When [Ce(C4H4O4)(H2O)8]⁺ dissolved in water (capped square antiprismatic, doublet, ligand bound by 1 carboxyl O; ligand, in any protonation state: succinate) is calculated with B3LYP-D4/C-PCM with 12 explicit outer waters, the mean bond length from Ce to the ligand's carboxyl O is 2.455 Å, the mean bond length from Ce to water is 2.648 Å, the number of hydrogen bonds donated to the outer waters is 12 and the number of hydrogen bonds accepted from the outer waters is 8.